Co at the Σ9 (114)[1-10] symmetric tilt boundary in face-centred cubic Rh, Rh-site substitution, solute areal density 3.26 nm⁻²
functional: r²SCAN
shortest Co-Rh distance: 2.49 Å
shortest Co-Co distance: 2.69 Å
Bader charge of the Co solute: 0.41 e
expansion normal to the boundary, relative to the clean one: -0.05 Å
magnetic moment of the Co solute: 2.14 μB